{"formula": "aluminum phosphide", "sg": "No. 136", "xc": "HSE06", "calculated smallest direct gap [eV]": 2.56, "observed": "AlP (cubic, F-43m): smallest direct gap = 3.6 eV (4.2 K, at Γ point)"}
{"formula": "lithium disilicate", "sg": "No. 60", "xc": "r2SCAN", "calculated smallest direct gap [eV]": 6.25}
{"formula": "TlBi5B10O24", "sg": "No. 2", "xc": "HSE06+D3", "calculated smallest direct gap [eV]": 3.34, "calculated band gap with SOC [eV]": 3.25, "ρ_calc [g cm⁻³]": 6.31, "decomposition energy ΔE_d (compound minus competing phases) [meV/atom]": 34}
{"formula": "GeTaF9", "sg": "No. 148", "xc": "HSE06", "calculated smallest direct gap [eV]": 7.13}
{"formula": "pseudobrookite Sc2TiO5", "xc": "HSE06", "calculated smallest direct gap [eV]": 5.02}
{"formula": "La4Y2O9", "sg": "No. 14", "xc": "HSE06", "calculated smallest direct gap [eV]": 5.95}
{"formula": "ZnAlPSe", "sg": "No. 31", "xc": "HSE06", "calculated smallest direct gap [eV]": 2.84, "calculated band gap with SOC [eV]": 2.77}
{"formula": "GaTeI", "sg": "P21/c", "xc": "r2SCAN", "calculated smallest direct gap [eV]": 2.11}
{"formula": "CaPb2MgO6", "sg": "Pmn21", "xc": "HSE06", "calculated smallest direct gap [eV]": 1.70}
{"formula": "Bi2SCl4", "sg": "I4/mcm", "xc": "HSE06", "calculated smallest direct gap [eV]": 1.71, "calculated band gap with SOC [eV]": 1.23}
{"formula": "Ag3Mg2TaO6", "sg": "No. 193", "xc": "HSE06", "calculated smallest direct gap [eV]": 2.94}
{"formula": "SrBi2O4", "sg": "No. 12", "xc": "HSE06", "calculated smallest direct gap [eV]": 3.84}